Q: What does ωB97M-V//r2SCAN+rVV10 give for SiHCl3 adsorbed on Si0.5Ge0.5(100) terminated by OH at every dimer Si and H at every dimer Ge, on alternating sides of the row (coverage 0.82 per nm², reacted: split into SiOHCl3 (with OH from the surface, unbound) and H (on Si), 1 Si-H bond opened) (remark: not checked against measurements; one random arrangement of the alloy; other products may be lower)?
A: The energy of reactive adsorption from the gas phase, negative for exothermic adsorption is -1.05 eV.

Q: What does rev-vdW-DF2//r2SCAN+rVV10 give for HfCp(NMe2)3 adsorbed on Ge(100)-(2×1), with one OH and one H on each dimer, and every OH on the same side of the row (coverage 0.78 per nm², reacted: HfC11H24N3 (with H from the surface, on O)) (remark: not checked against measurements; other products may be lower)?
A: The energy of reactive adsorption from the gas phase, negative for exothermic adsorption is -2.04 eV.

Task: estimate the vdW-DF2 result for SiH(NMe2)3 adsorbed on bare TiN(111), ending in Ti (coverage 1.08 per nm², reacted: split into SiC6H18N3 (on Ti) and H (on Ti), 1 Si-H bond opened) (remark: the same calculation in r2SCAN+rVV10 missed its lab check; other products may be lower).
Answer: energy of reactive adsorption from the gas phase, negative for exothermic adsorption -2.79 eV

Task: estimate the RPBE-D3//r2SCAN+rVV10 result for HBr adsorbed on GaN(10-10), with one OH on each top Ga and one H on each top N (coverage 1.01 per nm², reacted: split into Br (unbound) and H (on O), 1 Br-H bond opened) (remark: not checked against measurements; other products may be lower).
Answer: energy of reactive adsorption from the gas phase, negative for exothermic adsorption -0.89 eV